With HSE, we obtain for polar orthorhombic Hf0.25Zr0.75O2 (S.G. 29, Pca21), 4.69% O site vacancies, uncompensated (σ = 0, Zr24Hf8O61 SQS (one configuration), monodomain, direction 1 = longest axis, direction 3 = +P defined from the fluorite structure) (remark: not checked against measurements) a piezoelectric charge constant d33 of -3.7 pm/V, a piezoelectric charge constant d31 of -2.8 pm/V, a piezoelectric charge constant d32 of -2.0 pm/V, a piezoelectric charge constant d15 of -3.0 pm/V, a piezoelectric charge constant d24 of 6.7 pm/V and a d33,f with in-plane substrate clamping, along c of -5.18 pm/V.

Calculations on Hf0.5Zr0.5O2:Er (Pca2₁, 6.25% cation-site substitution, 1.56% of O sites vacant for charge balance) (σ = 0, Hf15Zr15Er2O63 SQS (one configuration), monodomain, direction 1 = longest axis, direction 3 = +P defined from the fluorite structure) with r²SCAN (remark: not checked against measurements) yield a piezoelectric charge constant d33 of -1.6 pm/V, a piezoelectric charge constant d31 of -2.8 pm/V, a piezoelectric charge constant d32 of -2.5 pm/V, a piezoelectric charge constant d15 of -3.0 pm/V, a piezoelectric charge constant d24 of 7.6 pm/V and a d33,f with in-plane substrate clamping, along c of -3.24 pm/V.

With r²SCAN, we obtain for polar orthorhombic (Pca21) ZrO2 with Y on 9.38% of the cation sites and V on 9.38% of the cation sites (stress-free, one quasi-random Zr26Y3V3O64 cell, single domain, axis 1 the long one and 3 along the polarization as counted from fluorite) (remark: not checked against measurements; the polar phase is strongly distorted; uncertain, as one strain is very soft; functionals disagree widely) a piezoelectric charge constant d33 of -10.0 pm/V.

With r²SCAN, we obtain for wurtzite Al0.83Sc0.17N with Ga on 8.33% of the cation sites (stress-free, one quasi-random Al36Sc8Ga4N48 cell, single domain) (remark: the same calculation in r2SCAN+rVV10 missed its lab check) a piezoelectric charge constant d33 of 9.1 pm/V, a piezoelectric charge constant d31 of -3.5 pm/V, a piezoelectric charge constant d15 of -2.6 pm/V and a d33,f with in-plane substrate clamping, along c of 6.16 pm/V.